| formula | symmetry | case | functional | average outward displacement of the defect's nearest neighbors [Å] | maximum change in position of a host atom [Å] |
|---|---|---|---|---|---|
| InGaPAs | P3m1 | neutral In on the As site (InAs) (next to 1 Ga and 3 In), supercell of 32 atoms | PBE | 0.127 | 0.198 |